Simulation summary

Mg2NaAlTe4 in I-42m
functional: PBEsol
remark: without LO-TO splitting
top zone-centre optical mode: 310 cm-1

Mn2FeGe3 in Cmmm
functional: r2SCAN
cell length a: 5.058 Å
b: 8.610 Å
unit-cell parameter c: 4.098 Å
density: 7.139 g cm⁻³
mean nearest-neighbour distance: 2.496 Å
average distance between Ge and its 6 nearest neighbours: 2.508 Å

BaAgSi2P3 in P2_1/m
functional: PBEsol
volume per atom: 22.0 Å³ per atom

In2Sb2S3Se3 in R3m, +2% biaxial strain in the (0001) plane, other dimensions held
functional: r2SCAN+D3(BJ)
E_strain: 7.929 meV per atom
average in-plane normal stress (+ tensile, − compressive): 2.455 GPa

KNaMg2As2 in P4mm
functional: LDA
E_form: -0.68 eV atom⁻¹

TaAu in P4/mmm
functional: PET-OMAD-S (machine-learned potential)
E_form: -0.10 eV atom⁻¹

ZrTiTe4 in P2/m, +1.2% biaxial strain in the (100) plane
functional: rVV10
minimum optical phonon frequency ω_min at the Γ point (imaginary modes negative): 64.09 cm-1

Al3PAs2 in Imm2
functional: rSCAN
calculated minimum direct band gap: 1.932 eV